Simulation summary

compound; space group; case; method; result
PdNi3Ge4; #6; -3% uniaxial strain along [100]; LAK; mean density of states in a window of roughly ±0.2 eV centred on EF 0.293 states/eV per atom
TiTaNb2Rh4; Amm2; -; GGA-PBE; mean density of states in a window of roughly ±0.2 eV centred on EF 0.473 states/eV per atom
CsCl-type LiAu; Pm-3m; +3% biaxial strain in the (111) plane, other dimensions held; GGA-PBE; "mean density of states in a window of roughly ±0.2 eV centred on EF 0.233 states/eV per atom; average band velocity magnitude at EF 11.12 10⁵ m/s"
NiAgCu2; #3; +1.5% biaxial strain in the (001) plane; r²SCAN; mean density of states in a window of roughly ±0.2 eV centred on EF 0.492 states/eV per atom
NiAs-type NiS; -; +2.4% biaxial strain in the (0001) plane, other dimensions held; GGA-PBEsol; "mean density of states in a window of roughly ±0.2 eV centred on EF 0.672 states/eV per atom; average band velocity magnitude at EF 3.575 10⁵ m/s; E(ε) − E(0) 15.11 meV per atom; mean in-plane normal stress in the tension-positive convention 7.708 GPa"
Fe2CoPt3Ni2; Pmm2; -; AM05; "mean density of states in a window of roughly ±0.2 eV centred on EF 0.720 states/eV per atom; spin polarisation of the electronic states near the Fermi level -47.60 %; maximum spin magnetic moment on a single atom 3.037 μB"
Au3NiSn4; #10; -; GGA-PBE; mean density of states in a window of roughly ±0.2 eV centred on EF 0.392 states/eV per atom
Fe2CoZn; P4/mmm; on the lattice of Fe2CoAl; GGA-PBE; "mean density of states in a window of roughly ±0.2 eV centred on EF 0.577 states/eV per atom; average band velocity magnitude at EF 3.382 10⁵ m/s; spin polarisation of the electronic states near the Fermi level -49.87 %; Hill-averaged shear modulus GH 60.71 GPa; VRH Young's modulus 162.4 GPa; elastic modulus C11 193.3 GPa"